| compound | space group | case | theory | remark | result |
|---|---|---|---|---|---|
| ZrO2 | P42/nmc | +1% uniaxial strain along [100] | DFT (r2SCAN) | - | strain energy Es 0.766 meV/atom; uniaxial stress (+ tensile, − compressive) 2.347 GPa |
| gold (Au) | Fm-3m, no. 225 | +3% biaxial strain parallel to (111) | N12 | doubtful | strain energy Es 11.40 meV/atom |
| TlKSeS | Ima2, no. 46 | uniaxial ε_[010] = +2.25%, ε⊥ = 0 | DFT (r2SCAN) | - | strain energy Es 1.638 meV/atom; uniaxial stress (+ tensile, − compressive) 0.803 GPa |
| SnSr2O2SeS | Cm, no. 8 | +1% biaxial strain parallel to (100) | DFT (r2SCAN) | - | strain energy Es 1.473 meV/atom; direction-averaged in-plane stress σip (positive for tension) 1.117 GPa |
| Zn3S2Se | P3m1, no. 156 | -1.5% biaxial strain parallel to (0001) | PET-OMAD-S+D3(BJ) (machine-learned potential) | - | strain energy Es 4.210 meV/atom; direction-averaged in-plane stress σip (positive for tension) -2.329 GPa |
| Ru3TaGe2 | P4/mmm, no. 123 | uniaxial [001] strain of -0.8% | DFT (r2SCAN) | doubtful | strain energy Es 0.615 meV/atom |
| ordered Hg0.25Mg0.75Te | Amm2, no. 38 | uniaxial [001] strain of +2% | SevenNet-l3i5+D3(BJ) (machine-learned potential) | - | strain energy Es 0.725 meV/atom; uniaxial stress (+ tensile, − compressive) 0.356 GPa |
| In3AlAs2Sb2 | P3m1 | +1% uniaxial strain along [0001] | DFT (PBEsol) | - | strain energy Es 0.825 meV/atom; uniaxial stress (+ tensile, − compressive) 0.885 GPa |